Simulation summary

La<sub>2</sub>CdPb intermetallic in #38 | r2SCAN (remark: doubtful: it includes the strain energy of another functional's geometry) | ΔE<sub>f</sub> -0.6 eV/atom
Ba<sub>2</sub>O<sub>3</sub> (barium oxide) in #109 | PBE+D3 | Hill-averaged shear modulus G<sub>H</sub> 24.57 GPa | VRH Young's modulus 64.47 GPa | elastic stiffness coefficient c<sub>11</sub> 92.29 GPa | elastic stiffness coefficient c<sub>12</sub> 18.46 GPa | elastic stiffness coefficient c<sub>13</sub> 50.33 GPa
hafnium nitride in #194, ε<sub>biax</sub> = -0.5% in the (0001) plane | PBEsol | out-of-plane strain normal to (0001) 0.248 %
TaSbO<sub>5</sub> in #10 | r2SCAN | hole effective mass (harmonic mean over directions) 1.583 m_0
ordered Sn<sub>0.5</sub>Ge<sub>0.5</sub>N in #46 | PBE0@PBE | calculated E<sub>g</sub> (direct) 2.793 eV
GeSb<sub>2</sub>S<sub>4</sub> in #160 | r²SCAN+rVV10 | ΔE<sub>f</sub> -0.3 eV/atom
wurtzite magnesium telluride in #186, ε<sub>biax</sub> = +1.5% in the (0001) plane | optB88-vdW | lowest q = 0 optical phonon frequency ν<sub>opt</sub> (minus sign if imaginary) 48.08 cm^-1
ordered In<sub>0.5</sub>Al<sub>0.5</sub>Sb in #156, +1% biaxial (0001) strain at constant perpendicular cell length | PBEsol (remark: without LO-TO splitting) | highest-frequency Γ mode without LO–TO splitting 299 cm^-1
ScGe<sub>2</sub>SbTe<sub>5</sub> in #156 | rVV10 | atomic volume 31 Å³/atom
antimony telluride in #166 | optB88-vdW | lowest q = 0 optical phonon frequency ν<sub>opt</sub> (minus sign if imaginary) 46.60 cm^-1
ordered In<sub>0.5</sub>Al<sub>0.5</sub>P<sub>0.5</sub>Sb<sub>0.5</sub> in #160 | PBE | atomic volume 28 Å³/atom
PbZn<sub>3</sub>S<sub>4</sub> (lead zinc sulfide) in #156 | MACE-MPA-0 (machine-learned potential) (remark: without LO-TO splitting) | highest-frequency Γ mode without LO–TO splitting 312 cm^-1